At the r²SCAN+rVV10 level, tetragonal LaMgBi₂ (P4/nmm, #129) shows an atomic volume of 29.8 A^3/atom.
According to DFT (r2SCAN), rhombohedral Sc₂Rh₃In₂ (R3̄m, #166) has an average QTAIM charge of Sc of 1.57 e, an average QTAIM charge of Rh of -1.24 e and an average QTAIM charge of In of 0.30 e.
According to DFT (r2SCAN), trigonal Mg₂Rh₃Ga (P3̄m1, #164) has a shear modulus μ of 82.8 GPa, a Young's modulus E of 211 GPa, a lateral contraction ratio ν of 0.28, a D_calc of 8.36 g/cm^3, a K of 157 GPa and an AU of 0.07.
At the DFT (r2SCAN) level, La2Mg6In3 (P-62m) shows a ⟨V_Bader⟩(La) of 27.9 Å^3, a ⟨V_Bader⟩(Mg) of 12.7 Å^3 and a ⟨V_Bader⟩(In) of 52.6 Å^3.